Computed values

| crystal | symmetry | system | method | remark | defect formation energy [eV] |
|---|---|---|---|---|---|
| C2PSeTi4 | P-6m2 | neutral C-site vacancy (V_C), 32-site supercell, all Δμ = 0 relative to the elemental phases | r2SCAN | - | 2.78 |
| Cd3Hg2Zn3S8 | P3m1 | neutral Zn-on-Hg antisite (site 2 of 2), 48-atom cell, from the pure elements | WC | doubtful: it includes the strain energy of another functional's geometry | -1.20 |